When a freestanding (100)-oriented antipolar Pbca Hf₀.₅Zr₀.₅O₂ thin film with a thickness of 6 cation layers (indexed using lattice parameters 10.0, 5.2 and 5.1 Å, alternating planes of hafnium and zirconium, uptake of 1 HF per 27 Å² cell on each face) is calculated with r2SCAN on r2SCAN+rVV10 geometries (remark: not checked against measurements), the specific surface energy (mean of both faces, relative to the crystal and free HF at 0 K) is 0.54 J/m^2, the energy with respect to the bulk monoclinic (P21/c) phase and isolated HF at 0 K is 190.3 meV per cation and the bulk energy of the parent phase with respect to monoclinic P21/c bulk is 40.9 meV per cation. When O-vacancy defect in a-In-Ga-Zn-O of metal composition In:Ga:Zn = 3:1:2 (atomic) (simulation cell of 168 atoms, sample ID 2) is calculated with HISS + transition-state theory with r2SCAN prefactors (remark: a learned potential made the glass; not checked against measurements), the log10 defect diffusivity (cm²/s), 100 °C, EF at conduction band minimum, trapping at q = 0 is -18.7. We ran HSE06 on an Al–F defect pair (Al_{Si}–F_{O}) in zircon (ZrSiO₄) (charge -1, spin 1/2, about Cs symmetry, nucleus: Al with 3 O at 1.70 to 1.71 Å and 1 F at 1.74 Å, part of the defect, 3.86 Å from the atom with the most spin) and found that its spin-up minus spin-down electron count in the atom's Voronoi cell is 0.001 electrons. When an O atom (bonded to 3 Ga; 3.23 Å from the defect) (the higher in shift of 2 such) at interstitial H (charge -1; as a hydroxyl; nearest metals Ga at 2.4 Å, Ga at 2.6 Å, Ga at 2.6 Å, Ga at 2.7 Å and Ga at 2.8 Å) in non-crystalline Ga₂O₃ is calculated with r²SCAN (remark: not checked against measurements; a learned potential made the glass; metals trap two of the electrons; includes a lasting rearrangement of the glass; without the cell's charged background, about 0.2 eV higher per unit of positive charge; with the core hole its sign may differ), the O 1s binding energy shift without final-state effects, relative to the O average in the defect-free film is -0.31 eV and the O 1s binding energy shift in the initial-state approximation, relative to the same atom without the defect is -0.40 eV. When one NH3 molecule in amorphous Si₄₀O₇₀ (SiOₓ, x = 1.75) (at one cell's bottleneck, in a ring of 8 Si and 7 O atoms, centred 2.39 Å from the nearest atom of the undisturbed glass, closest contact H to O 1.98 Å) is calculated with r2SCAN+rVV10 (remark: the glass is a bond-switching model), the hopping distance for the barrier crossing is 3.5 Å, the net displacement of the most displaced host atom in the barrier-crossing event is 0.4 Å, the hopping barrier for that one jump from its shallower minimum, using coarser settings is 0.59 eV and the ΔE‡ for that one hop from the deeper to the shallower site (coarser settings) is 0.90 eV. When an O atom (bonded to 4 In; 3.76 Å from the defect) at interstitial H (charge +1; as a hydroxyl; nearest metals Ga at 2.4 Å, In at 2.6 Å, Ga at 2.6 Å, In at 2.9 Å and In at 2.9 Å) in amorphous indium gallium zinc oxide with an atomic ratio of In:Ga:Zn = 3:1:1 is calculated with r²SCAN (remark: such values missed their lab check; a learned potential made the glass), the C_Q(¹⁷O) is 1.31 MHz and the electric field gradient asymmetry parameter is 0.85. When the transition state of the gas-phase ligand exchange NbH3Cp2 + SiH2Cl2 → NbH2Cp2Cl + SiH3Cl (S = 0 pathway) is calculated with ωB97X-D3(BJ), the abs(ν_imag) is 128 1/cm, the internuclear distance R(Nb–Si) of the additional bond between the two reactant fragments is 3.42 Å, the Nb-Si Mayer bond order (extra bond between the reactants) is 0.14 and the total Hirshfeld charge of the reactant 1 fragment is 0.43 e. When an O atom (bonded to 2 In and 1 Ga; 2.51 Å from the defect) at interstitial H (charge -1; as H on metal; nearest metals In at 2.0 Å, In at 2.1 Å, In at 2.1 Å, In at 2.4 Å and In at 4.0 Å) in amorphous In-Ga oxide (In:Ga = 3:1) is calculated with r²SCAN (remark: such values missed their lab check; a learned potential made the glass; usually not the lowest form at this charge), the C_Q(¹⁷O) is 5.96 MHz and the electric field gradient asymmetry parameter is 0.55. We ran LAK on r2SCAN geometries on a Zn atom (bonded to 4 O; 2.56 Å from the defect) at interstitial H (charge -1; as a hydroxyl; nearest metals Zn at 2.4 Å, Zn at 2.6 Å, Zn at 2.7 Å, Zn at 2.7 Å and Zn at 2.7 Å) in amorphous Ga-Zn-O with Ga:Zn = 1:5 (remark: such values missed their lab check; a learned potential made the glass; metals trap two of the electrons, and in HSE06 such forms are almost never as stable as charge +1; includes a lasting rearrangement of the glass) and found that its QCC C_Q for Zn-67 is 22.4 MHz. We ran LAK on r2SCAN geometries on an In atom (bonded to 5 O; 3.52 Å from the defect) at an O vacancy holding one H (charge +1; as H on metal; the missing O was bonded to 4 In; nearest metals In at 2.3 Å, In at 2.4 Å, In at 2.5 Å, In at 2.6 Å and In at 3.5 Å) in non-crystalline In₂O₃ (remark: such values missed their lab check, which had only other elements; a learned potential made the glass) and found that its C_Q (e²qQ/h) of ¹¹⁵In is 244 MHz. When an intermediate of the gas-phase oxidative addition Rh(EtCp) + GeH4 → RhH(EtCp)(GeH3) (triplet, with both the old and the new bonds) is calculated with PW6B95-D3(BJ)//ωB97X-D3(BJ) (remark: not checked against measurements), the ΔH_298 with respect to the isolated reactants is -110.7 kJ mol⁻¹. When a bilayer of BiTeI (Te-Bi-I from the bottom) in AbC AcB stacking (site order: bottom to top, uppercase = anion) is calculated with LDA (remark: not checked against measurements), the Ev vs. top-surface vacuum level is -5.928 eV and the conduction band edge Ec relative to the vacuum level on the upper side is -4.742 eV. When an O atom (neighbours Zn at 1.91 Å (which has 4 O), Zn at 1.94 Å (4 O), In at 2.13 Å (6 O)) in amorphous In-Zn oxide (In:Zn = 2:1) (defect-free, quenched sample 3, rearranged to a lower form, 1 eV broadening, energy scale calibrated to ZnO's measured peak) is calculated with r2SCAN with half a core hole (remark: such values missed their lab check; a learned potential made the glass), the leading-edge position of the O K-edge XAS at σ_abs = 0.25 Mb is 531.57 eV, the absorption-weighted mean photon energy ⟨E⟩ at the O K edge from 528 to 548 eV is 538.46 eV, the position of the 1st of 2 absorption peaks at the O K edge is 536.9 eV and the E_peak (O K-edge XAS, 2nd of 2 peaks) is 538.9 eV. When an extra W atom in amorphous Mo2C (relaxed from the largest voids, mean over sites) is calculated with r²SCAN (remark: a learned potential made the glass), the Bader effective charge of W at its stable site, positive for electron loss is 0.64 e, the atoms-in-molecules (AIM) volume of W at its stable site is 14.5 Å³, the magnetic moment of W at rest is 0 μB and the dNN of W at its relaxed site is 2.06 Å. When nitrogen substituting for oxygen near the interface of amorphous Al₂O₃ on amorphous InGa₃Zn₂O₈ (1.2 Å into the amorphous Al2O3 from interface 1, at a site bonded to 2 Al + 1 Ga, Fermi level at the VBM of amorphous InGa3Zn2O8, against N2 molecules and O2 molecules) is calculated with HISS (remark: one site in one model; includes a wider rearrangement of the stack; not checked against measurements), the formation energy of the defect with charge q = +3 is -1.00 eV. When ZnSe (F-43m) with a substitutional antimony concentration of 1.4×10²¹ cm⁻³ (6.25% of the selenium sublattice) (neutral dopants in a periodic supercell, undoped r2SCAN lattice parameters, without SOC) is calculated with LAK on r2SCAN geometries (remark: not checked against measurements; its carriers are neither clearly free nor bound; the valence band edge is ill-defined), the calculated first moment of the majority-spin Sb p-derived in-gap band, measured from the VBM is 0.15 eV, the calculated majority-spin Sb p in-gap band minimum relative to the VBM is -0.09 eV, the calculated top of the majority-spin Sb p level in the gap above the valence band edge is 0.44 eV, the occupied fraction of the majority-spin Sb p-derived defect level in the energy gap is 97 % and the Sb character of the majority-spin Sb p level in the band gap is 39 %. When Os migration by the vacancy mechanism in IrAl [Pm-3m] (on Ir's site, paired with a vacancy of Ir) is calculated with PBEsol on r2SCAN geometries (remark: the same calculation in r2SCAN missed its lab check; an upper bound), the activation energy of diffusion at a fixed vacancy concentration is 5.72 eV. When the rupture of the Si–N linkage upon OH⁻ attack on Si(OH)₃–NHSiH₃ (a molecular model of silicon nitride) in aqueous media (microsolvated by 2 extra waters, 1 mol/L etchant, associative route, not the most favorable path found) is calculated with DLPNO-CCSD(T)/CBS//B3LYP-D4 plus ωB97M-V/SMD solvation (remark: this method missed its lab check; ωB97M-V's Si-N barriers are far below those from measured etch rates), the Gibbs free energy of activation ΔG‡ at 25 °C for the greatest climb from the reactants or any previously reached minimum is 63.5 kJ mol⁻¹. When the Si₃H₈* → SiH₃SiH₂* + SiH₃* step on Si-terminated tetragonal-phase MoSi₂(112) at an F pre-coverage of 14.5 nm⁻² (A = 1.24 nm²) is calculated with optB88-vdW//rev-vdW-DF2 (remark: the same calculation in rev-vdW-DF2 missed its lab check on clean surfaces' barriers; the surface itself rearranges; the layer rearranges into a higher form than its reference, and a lower one may exist; an adsorbed state may be short-lived; the layer has a lower arrangement that the search missed; counts from the reactant's rearranged layer; may include a further rebuilding of the surface; no saddle, and the path may rise further), the peak energy of the proposed pathway relative to the adsorbed products at infinite separation is 1.95 eV. We ran r2SCAN+rVV10 on Ir(111) carrying 0.25 ML fcc-site O in a (2×2) overlayer, with 23.6 F atoms per nm² adsorbed (cell area 1.02 nm²) (remark: a rebuilt layer, which a real surface needn't reach; from a provisional projection) and found that its pre-modification mean ICOHP of the Ir-Ir back bonds that survive, at surface Ir that becomes bonded to 1 added F is -1.46 eV and its ⟨ICOHP⟩ of intact Ir–Ir backbonds, after modification, surface Ir with 1 added F is -1.53 eV. When mode I cleavage on (110) in TiSi [Pnma] (FeB-type structure, b < c < a setting, cleaved across a 0.47 Å interplanar gap, Ti-terminated on both faces) is calculated with r²SCAN, the cohesive stress at a rigid separation of 1.05 Å is 20.0 GPa, the cohesive stress at a rigid separation of 1.4 Å is 12.9 GPa, the cohesive stress at a rigid separation of 1.9 Å is 7.24 GPa, the cohesive stress at a rigid separation of 2.6 Å is 3.58 GPa and the cohesive stress at a rigid separation of 3.6 Å is 1.18 GPa. We ran optB88-vdW on rev-vdW-DF2 geometries on an ordered monolayer of the sulfonic acid C18H38O3S (R-SO3H → RSO3* + ½ H2, R = octadecyl) on bare W(110) surface (4.04 molecules/nm², 2 per cell) (remark: not checked against measurements; noisy by about 0.05 eV) and found that its bare-surface work function Φ0 is 5.08 eV. We ran RPBE on TaAl₃ [I4/mmm] (D0₂₂ structure, uniform hydrostatic tensile loading) and found that its stress under hydrostatic tension at 12% mean linear strain is 20.9 GPa, its stress under hydrostatic tension at 14% mean linear strain is 21.3 GPa, its stress under hydrostatic tension at 16% mean linear strain is 21.4 GPa, its stress under hydrostatic tension at 18% mean linear strain is 21.0 GPa and its stress under hydrostatic tension at 20% mean linear strain is 20.4 GPa. When the gas-phase protolysis InCl3 + CH3SH → In(CH3S)Cl2 + HCl is calculated with transition-state theory with Eckart tunneling on r2SCAN-D4//ωB97X-D3(BJ) (remark: the same calculation in ωB97M-V missed its lab check on rates), the decadic logarithm of the reaction rate constant in cm³ per molecule per second at 100 °C in the high-pressure limit is -12.2, the decadic logarithm of the reaction rate constant in cm³ per molecule per second at 200 °C in the high-pressure limit is -12.0, the decadic logarithm of the reaction rate constant in cm³ per molecule per second at 300 °C in the high-pressure limit is -12.2 and the decadic logarithm of the reaction rate constant in cm³ per molecule per second at 400 °C in the high-pressure limit is -12.4.